Computed values

Calculations on an In-for-Si substitution (next to 4 Si and 4 Zr) in ZrSi2 [C2/c] (substitution level 1/20) with OFR2 (remark: doubtful: it includes the strain energy of another functional's geometry) yield a substitutional energy of 0.6 eV.
With r2SCAN, we obtain for a neutral Hf vacancy defect in HfCuAl2 [P4/mmm] (calculated in a cell of 32 atoms) an average outward displacement of the defect's nearest neighbors of -0.081 angstrom and a maximum host-atom displacement of 0.124 angstrom.